DFT results

optB88-vdW predicts that sulvanite-type Cu3TaSe4 (P-43m) (+0.8% uniaxial strain along [111]) has a volume per atom of 23.4 A^3/atom.
PET-OMat-S (machine-learned potential) gives tetragonal Ni2Cu3Al3 (P4mm) an elastic stiffness constant C11 of 125.6 GPa, an elastic stiffness constant C12 of 149.2 GPa, an elastic stiffness constant C13 of 114.1 GPa, an elastic stiffness constant C33 of 199.9 GPa and an elastic stiffness constant C44 of 85.15 GPa.
GGA-PBE predicts that Cs2AgTiF6 (Fm-3m) has a magnetic moment of 0.10 μB/atom.
HSE06@PBE predicts that orthorhombic CdAl2Se2Te2 (Ama2) (C2 order with 50% unlike pairs) has a computed VBM–CBM gap of 1.37 eV.